Calculated properties

Q: What does r2SCAN meta-GGA give for baddeleyite-type LuOF?
A: The volume is 13.3 Å³/atom.

Task: estimate the r2SCAN meta-GGA result for Ba2AgGa2 (C2/m).
Answer: electrons per atom (filled shells, Ba 5p) 6.0, band centre from the Fermi level (filled shells, Ba 5p) -13.92 eV, electrons per atom (filled shells, Ag 4d) 9.8, band centre from the Fermi level (filled shells, Ag 4d) -4.81 eV, electrons per atom (filled shells, Ga 4s) 1.5 and band centre from the Fermi level (filled shells, Ga 4s) -5.82 eV

Q: What does r2SCAN meta-GGA give for Ca4Cu3Zn2As5 (P6_3/mmc)?
A: The mean electron effective mass is 0.19 m_e.

Q: What does r2SCAN meta-GGA give for CrNi6Ir (I4/mmm)?
A: The magnetisation is 0.15 T and the spin polarisation at Fermi level is -76 %.